Calculated properties

GdK3O8P2 (P2_1/m, monoclinic) | HSE06 | electronic dielectric constant 2.65 | index of refraction (n) 1.63 | double refraction 0.042 | below-bandgap Fresnel reflectance 0.057 | electronic polarisability 16.7 Å³ per formula unit
NpH3CPO5 (P-1, triclinic) | r²SCAN+rVV10 and HSE06 (remark: has imaginary modes) | electronic dielectric constant 2.66 | index of refraction (n) 1.63 | double refraction 0.088 | below-bandgap Fresnel reflectance 0.057 | electronic polarisability 12.2 Å³ per formula unit | highest infrared-active longitudinal optical mode frequency 3143 cm⁻¹
IrO9V3 (C2/c, monoclinic) | r²SCAN+U | electronic dielectric constant 7.47 | ionic part of the relative permittivity 4.11 | index of refraction (n) 2.73 | double refraction 0.141 | below-bandgap Fresnel reflectance 0.215 | electronic polarisability 32.6 Å³ per formula unit
F2La2SSe (P4mm, tetragonal) | HSE06 | electronic dielectric constant 5.25 | index of refraction (n) 2.29 | double refraction 0.251 | below-bandgap Fresnel reflectance 0.154 | electronic polarisability 16.7 Å³ per formula unit
Ga2InMoO6 (C2/c, monoclinic) | r²SCAN+U and HSE06 | electronic dielectric constant 3.97 | ionic part of the relative permittivity 5.46 | index of refraction (n) 1.99 | double refraction 0.109 | below-bandgap Fresnel reflectance 0.110 | electronic polarisability 14.4 Å³ per formula unit
MgSe3Zn2 (Cc, monoclinic) | HSE06 | electronic dielectric constant 5.37 | index of refraction (n) 2.32 | double refraction 0.008 | below-bandgap Fresnel reflectance 0.158 | electronic polarisability 20.3 Å³ per formula unit
half-Heusler AsIrZr (F-43m, cubic) | r2SCAN | electronic dielectric constant 16.7 | ionic part of the relative permittivity 5.67 | index of refraction (n) 4.08 | double refraction 0.000 | below-bandgap Fresnel reflectance 0.368 | electronic polarisability 11.5 Å³ per formula unit
O6SnTa2 (C2/m, monoclinic) | HSE06 | electronic dielectric constant 4.57 | index of refraction (n) 2.14 | double refraction 0.186 | below-bandgap Fresnel reflectance 0.131 | electronic polarisability 16.9 Å³ per formula unit; vs experiment: O6SnTa2 (C2/c): refractive index = 2.499 (at 589 nm, greatest principal value)
CuSScSe (C2/m, monoclinic) | r2SCAN | electronic dielectric constant 9.55 | ionic part of the relative permittivity 7.48 | index of refraction (n) 3.09 | double refraction 0.108 | below-bandgap Fresnel reflectance 0.261 | electronic polarisability 13.8 Å³ per formula unit
Bi3ScS6 (R-3) | HSE06 | electronic dielectric constant 8.96 | index of refraction (n) 2.99 | double refraction 0.174 | below-bandgap Fresnel reflectance 0.249 | electronic polarisability 45.2 Å³ per formula unit
InO4Sb (P2_1/c, monoclinic) | r2SCAN | electronic dielectric constant 4.16 | ionic part of the relative permittivity 7.66 | index of refraction (n) 2.04 | double refraction 0.076 | below-bandgap Fresnel reflectance 0.117 | electronic polarisability 8.98 Å³ per formula unit
CaCoTeO6 (C2) | HSE06 | electronic dielectric constant 4.34 | index of refraction (n) 2.08 | double refraction 0.450 | below-bandgap Fresnel reflectance 0.123 | electronic polarisability 13.8 Å³ per formula unit
HNaO4Se (P2_1/c, monoclinic) | r2SCAN | electronic dielectric constant 2.39 | ionic part of the relative permittivity 2.41 | index of refraction (n) 1.55 | double refraction 0.039 | below-bandgap Fresnel reflectance 0.046 | electronic polarisability 6.85 Å³ per formula unit
Cr2Cs6O7 (P2_1/c, monoclinic) | HSE06 | electronic dielectric constant 3.15 | index of refraction (n) 1.78 | double refraction 0.010 | below-bandgap Fresnel reflectance 0.078 | electronic polarisability 35.0 Å³ per formula unit
NbV3(PO4)6 (P1) | HSE06 | electronic dielectric constant 3.78 | index of refraction (n) 1.94 | double refraction 0.077 | below-bandgap Fresnel reflectance 0.103 | electronic polarisability 51.3 Å³ per formula unit
IrLu3O7 (P2_1/m, monoclinic) | HSE06 | electronic dielectric constant 5.20 | index of refraction (n) 2.28 | double refraction 0.146 | below-bandgap Fresnel reflectance 0.152 | electronic polarisability 18.7 Å³ per formula unit